{"compound": "gas-phase reaction between ZnCl2 and SiCl2 yielding the insertion product Zn(SiCl3)Cl", "method": "ωB97X-D3(BJ)", "reacting Zn-Cl bond length in reactant 1 [angstrom]": 2.08, "MBO(Zn–Cl) for the reacting bond in the first reactant": 1.10, "Hirshfeld stockholder charge of the first reactant's zinc atom [e]": 0.56}
{"compound": "the transition state of the gas-phase protolysis ZnCl2 + HCOOH → Zn(HCOO)Cl + HCl", "system": "singlet path", "method": "ωB97X-D3(BJ)", "Zn-Cl distance (breaking bond) [angstrom]": 2.53, "Mayer bond order for the Zn-Cl bond being cleaved": 0.36, "H-O distance (breaking bond) [angstrom]": 1.76, "Mayer bond order for the H-O bond being cleaved": 0.07, "d(Zn–O) of the forming bond [angstrom]": 1.92, "MBO of the forming Zn–O bond": 0.78}